SevenNet-0 (machine-learned potential) predicts that TbY₂O₄Cl in P4/mmm has a wavenumber of the lowest-lying optical phonon at the Brillouin zone centre (negative if imaginary) of -74.44 cm-1.

When Ni2Si (Pnma) is measured, the density is 7.4 g/cm³ (300 K). PBEsol gives Ni2Si in P-62m a calculated density of 7.554 g cm⁻³, an average nearest-neighbor distance of 2.324 Å, a lattice parameter along the a axis of 6.405 Å, a lattice parameter c of 2.700 Å and a mean distance between the Ni site and its first-shell neighbors of 2.440 Å.

r2SCAN predicts that lithium orthothiophosphate (Li₃PS₄) in I4̄2m (at 2.5 GPa) has a calculated direct band gap of 3.329 eV.

r2SCAN predicts that CuPt-ordered GaAs₀.₅Sb₀.₅ (remark: doubtful) has a DOS within ~0.2 eV of EF of 0.010 states/eV per atom.

PBEsol gives titanium monosilicide (TiSi) in F4̄3m (remark: doubtful: it includes the strain energy of another functional's geometry) an E − E(Pnma) of 1527 meV per atom.

PET-OMat-S (machine-learned potential) gives Pt₅Pd₂NiSi₈ (platinum palladium nickel silicide) in Pm an average volume per atom of 15 Å3/atom.

LDA predicts that Sn₅CdO₆ (tin cadmium oxide) in P4mm has an average volume per atom of 17 Å3/atom.

PBEsol gives ZrVSi₂ (zirconium vanadium silicide) in Pmn2₁ an average volume per atom of 15 Å3/atom.

PET-OMat-S (machine-learned potential) predicts that GeSiCSn in Cm (+0.75% biaxial strain in the (100) plane) has an average volume per atom of 20 Å3/atom.

PBE predicts that α-zirconium (remark: without LO-TO splitting) has a highest optical phonon frequency at Γ of 149 cm-1.

PET-OMat-S (machine-learned potential) predicts that intermetallic TaW₂Mo₂ in C2/m has an average volume per atom of 16 Å3/atom.

r²SCAN+rVV10 gives In₂NP in P6̄m2 (remark: doubtful) a DOS within ~0.2 eV of EF of 0.121 states/eV per atom.

r2SCAN predicts that Ta₅C₂N₃ in R3̄m has a calculated VBM–CBM gap of 0.0 eV.

Measurements on RbF (Fm-3m) find a density of 3.86 g/cm³ (halite type) and a = 5.652 Å (fcc, 298 K). PBE predicts that rock-salt rubidium fluoride has a calculated density of 3.666 g cm⁻³, an average nearest-neighbor distance of 2.871 Å, a lattice parameter along the a axis of 5.741 Å and a ⟨dNN⟩ (F site, 6-fold coordination) of 2.871 Å.

rev-vdW-DF2 predicts that calcium nitride bromide (Ca₂NBr) in R3̄m (+2.25% biaxial strain in the (0001) plane) has an average volume per atom of 21 Å3/atom.

vdW-DF gives TiSnS₄ (titanium tin sulfide) in P2/m (on the lattice of HfSnS4) a DOS within ~0.2 eV of EF of 0.210 states/eV per atom.